First-principles data

With PBE0-D3(BJ)/SMD//B3LYP-D4, we obtain for HCl attack on Ge(OH)3-F with Ge–F cleavage in water (3 additional explicit water molecules, 1 M preassociated etchant, associative pathway) (remark: this method missed its lab check; the change with temperature is unreliable) a log10 of the Eyring rate per bond in s⁻¹ (80 °C, 1 mol/L of preassociated etchant) of 6.9. Calculations on monoclinic (P21/c) Hf0.5Zr0.5O2 with Gd on 6.25% of the cation sites, Ga on 6.25% of the cation sites and compensating vacancies on 3.12% of the O sites (stress-free, one quasi-random Hf14Zr14Gd2Ga2O62 cell) with HSE06 hybrid DFT (remark: not checked against measurements; 4f levels left out) yield a calculated band gap (counting any defect levels) of 5.54 eV. With r2SCAN+rVV10, we obtain for a surface Al atom (bonded to 6 Ni and 2 Al, and to O of the adsorbate; 0.2 Å above the adsorbate-free surface's top heavy atom; one of 2 alike) beside intact adsorbed Ti(OMe)4 on bare NiAl(110) (coverage 1.08 per nm²) a shortest bond length Al-Ni of 2.50 Å, a longest bond length Al-Ni of 2.73 Å, a shortest bond length Al-Al of 2.89 Å, a longest bond length Al-Al of 2.90 Å and a bond length Al-O (to the adsorbate) of 1.88 Å. With DD-PBE0 on HSE06 geometries, we obtain for the vacancy-hydrogen pair (V_Al–H_i) in Al1 N1 (charge 0, spin 1, about Cs symmetry, nucleus: N with 3 Al at 1.83 to 1.84 Å, 3.35 Å from the atom with the most spin) an isotropic ¹⁴N hyperfine coupling a of 9.73 MHz, an axial ¹⁴N hyperfine coupling b (A∥ = a + 2b) of 5.60 MHz, a quadrupole coupling eQVzz/h of ¹⁴N of 1.42 MHz and a net spin on the atom (in its Voronoi cell) of 0.235 electrons. Calculations on O interstitial in amorphous In-Ga-Zn-O (In:Ga:Zn = 1:2:1) (charge -2, as an oxide ion, with O bonded to Ga at 1.87 Å, Zn at 1.90 Å, In at 2.06 Å) with r2SCAN meta-GGA (remark: a learned potential made the glass) yield a highest harmonic wavenumber of the defect's atoms, with the host held of 608 cm-1 and a Bader charge of that O of -1.26 e. With LAK ΔSCF on r2SCAN geometries, we obtain for a Ga atom (with a share of the trapped electrons; neighbours O at 1.86, 1.87 and 1.88 Å; nearest metal Zn at 2.54 Å; 1.76 Å from the defect) at an O vacancy (charge 0; the missing O was bonded to 2 Ga and 1 Zn; nearest metals Zn at 1.6 Å, Ga at 1.8 Å, Ga at 1.8 Å, Zn at 3.2 Å and In at 3.4 Å) in amorphous InGaZnO4 generated with a cooling rate of 270 K/ps (remark: not checked against measurements; a learned potential made the glass) a core-level Ga 2p binding-energy shift (relative to its element's mean in the defect-free film) of -0.26 eV. With r2SCAN+rVV10, we obtain for the etch step (*N)2(*NH)SiBr + HF(g) + H2O(g) → (*N)2(*NH)SiF + HBr(g) + H2O(g) (HF replacing Br, with H2O as the proton's relay) on (0001) surface of β-Si3N4 terminated by NH2 (6.0 nm⁻²) and NH (6.0 nm⁻²) (supercell cross-section 1.50 nm²) (remark: the saddle covers only part of the step; charges from the smooth valence density) a Bader charge of the reacting Si atom at the transition state of 2.96 e, a Bader charge of the reacting Br atom at the transition state of -0.74 e, a Bader charge of the reacting F atom at the transition state of -0.82 e and a Bader charge of the reacting O atom at the transition state of -1.31 e. Calculations on the reaction Ta(CH3)3Cl2(g) + 5 Al(CH3)3(g) → Al3Ta(s) + 3/2 Al(CH3)2Cl(g) + 1/2 AlCl(g) + 15 CH3(g) with ωB97M(2) with measured sublimation enthalpies and rev-vdW-DF2's formation energy of the solid (remark: the same calculation in ωB97M-V missed its lab check) yield a reaction enthalpy at 298 K of 24.46 eV.